DFT results

1. C40 VSi2 (P6422): SCAN+rVV10 density of states within about 0.2 eV of the Fermi energy 0.543 states/eV per atom
2. Pt3SrSi2 (No. 191): rSCAN (remark: doubtful) density of states within about 0.2 eV of the Fermi energy 0.473 states/eV per atom
3. RhAu2Zn3 (P4/mmm), on the lattice of RhNi2Zn3: r²SCAN+rVV10 density of states within about 0.2 eV of the Fermi energy 0.268 states/eV per atom
4. Sr2PtAl (R3m), +2% uniaxial strain along [11-20]: DFT-PBEsol density of states within about 0.2 eV of the Fermi energy 0.813 states/eV per atom, ⟨v_F⟩ 4.088 10⁵ m/s, uniaxial stress (tension positive) 0.436 GPa
5. GaRu2Y2 (No. 71): HISS density of states within about 0.2 eV of the Fermi energy 0.379 states/eV per atom, G_H 43.93 GPa, Hill Young's modulus E_H 117.7 GPa, VRH Poisson's ratio 0.339, longitudinal acoustic velocity (polycrystalline average) 4.892 km/s, transverse sound velocity v_t of the polycrystalline aggregate 2.414 km/s
6. Al2Ag2Mg (No. 12), (001) biaxial strain, ε = +1.2%: DFT-PBEsol density of states within about 0.2 eV of the Fermi energy 0.248 states/eV per atom, average in-plane stress (tensile positive) 1.015 GPa
7. VTiS3Se (No. 8): rVV10 density of states within about 0.2 eV of the Fermi energy 0.502 states/eV per atom, spin polarization P close to the Fermi level 68.04 %, maximum atom-resolved spin moment 0.973 μB
8. CoRh2In (Fm-3m): DFT (r2SCAN) density of states within about 0.2 eV of the Fermi energy 1.129 states/eV per atom, ⟨v_F⟩ 1.747 10⁵ m/s, spin polarization P close to the Fermi level -78.97 %, maximum atom-resolved spin moment 2.210 μB
9. Sn2YCd (No. 123): r²SCAN-L density of states within about 0.2 eV of the Fermi energy 0.437 states/eV per atom, ⟨v_F⟩ 7.473 10⁵ m/s
10. Sn2La (No. 227): hybrid DFT (HSE06) density of states within about 0.2 eV of the Fermi energy 0.818 states/eV per atom
11. CuPdSc (No. 107): optPBE-vdW density of states within about 0.2 eV of the Fermi energy 0.609 states/eV per atom, ⟨v_F⟩ 3.974 10⁵ m/s
12. ZnNiPtHf (No. 216), (111) biaxial strain, ε = -1%: WC density of states within about 0.2 eV of the Fermi energy 0.562 states/eV per atom, ⟨v_F⟩ 5.109 10⁵ m/s